Simulation summary

W3Ge2Si4 in No. 12, (100) slab, film thickness 17.9 Å by RPBE (remark: doubtful: it includes the strain energy of another functional's geometry) → E_surf 2.28 J/m²
Ge2SiC in P3m1, (11-20) surface, 7.1 Å film by r²SCAN (remark: doubtful: it includes the strain energy of another functional's geometry) → E_surf 0.62 J/m²
gallium nitride, (10-10) slab, film thickness 11.2 Å by PET-OMAD-S (machine-learned potential) → E_surf 1.71 J/m²
Zr2Rh in No. 140, (101) slab, film thickness 8.4 Å by r²SCAN → E_surf 1.82 J/m²
wurtzite aluminum phosphide in No. 186, (10-10) slab, film thickness 6.7 Å by MACE-MPA-0 (machine-learned potential) → E_surf 0.74 J/m²
WC-type MoN in P-6m2, (11-20) surface, 5.7 Å film by r²SCAN (remark: doubtful: it includes the strain energy of another functional's geometry) → E_surf 2.02 J/m²
Cd2AsBr in P3m1, (11-20) surface, 4.5 Å film by PET-MAD-S 1.6 (machine-learned potential) → E_surf 0.20 J/m²
hafnium silicate in No. 65, (010) slab, film thickness 16.3 Å by MS2 (remark: doubtful: it includes the strain energy of another functional's geometry) → E_surf 1.44 J/m²
LaNiSi2 in Cmcm, (001) surface, 4.1 Å film by GGA-PBEsol → E_surf 1.55 J/m²
BaCo2As2 in No. 139, (101) slab, film thickness 7.3 Å by r2SCAN+rVV10 (remark: doubtful: it includes the strain energy of another functional's geometry) → E_surf 1.13 J/m²
YSc4N5 in No. 12, (100) slab, film thickness 18.8 Å by GGA-PBE → E_surf 2.78 J/m²
ReSTe in F-43m, (001) surface, 10.0 Å film by GGA-PBE (remark: doubtful: it includes the strain energy of another functional's geometry) → E_surf 0.47 J/m²
orthorhombic copper diselenide, (110) slab, film thickness 7.9 Å by PET-MAD-S 1.6 (machine-learned potential) → E_surf 0.56 J/m²
BaSrTiO4 in I4mm, (100) surface, 5.9 Å film by GGA-PBEsol → E_surf 1.08 J/m²
Cu2Sb-type dimanganese arsenide, (001) slab, film thickness 12.6 Å by SevenNet-l3i5 (machine-learned potential) → E_surf 1.20 J/m²
manganese aluminum boride MAB phase in No. 65, (100) slab, film thickness 10.1 Å by GGA-PBEsol → E_surf 3.53 J/m²
AlTaN2O in No. 9, (010) slab, film thickness 9.2 Å by vdW-DF-cx (remark: doubtful: it includes the strain energy of another functional's geometry) → E_surf 1.78 J/m²
Nb3Ga2 in No. 127, (100) slab, film thickness 10.4 Å by GGA-PBEsol (remark: doubtful: it includes the strain energy of another functional's geometry) → E_surf 2.78 J/m²
MoP in P-6m2, (11-20) surface, 11.2 Å film by GGA-PBE (remark: doubtful: it includes the strain energy of another functional's geometry) → E_surf 2.39 J/m²
Mn3Sn in No. 194, (0001) slab, film thickness 4.2 Å by GGA-PBE (remark: doubtful: it includes the strain energy of another functional's geometry) → E_surf 1.20 J/m²
rock-salt aluminum arsenide, (001) slab, film thickness 10.5 Å by r2SCAN+D4 → E_surf 0.57 J/m²
C54 TiSi2 in Fddd, (001) surface, 8.6 Å film by GGA-PBE → E_surf 1.92 J/m²
Hf3C2N in No. 71, (001) slab, film thickness 14.6 Å by PET-OMAD-S (machine-learned potential) → E_surf 4.09 J/m²
rock-salt yttrium nitride, (110) slab, film thickness 10.3 Å by GGA-PBE (remark: doubtful: it includes the strain energy of another functional's geometry) → E_surf 2.10 J/m²